DFT results

| formula | symmetry | system | theory | remark | result |
|---|---|---|---|---|---|
| MoP | P3m1 | Y_Mo, sublattice concentration 1/18 | r²SCAN+SOC | - | electronic density of states near the Fermi level (within about 0.4 eV) 0.405 states/eV per atom |
| Ir2CoNi | I4/mmm | - | HISS | doubtful: the cells may be in different spin or electronic states, so their differences needn't come from the stated change | electronic density of states near the Fermi level (within about 0.4 eV) 0.536 states/eV per atom; spin polarization P close to the Fermi level 0.52 % |
| CaYNi4Si4 | Cmmm | - | PBEsol | - | electronic density of states near the Fermi level (within about 0.4 eV) 0.628 states/eV per atom |
| PtPdSi | Pnma | - | HSE12 | - | electronic density of states near the Fermi level (within about 0.4 eV) 0.134 states/eV per atom |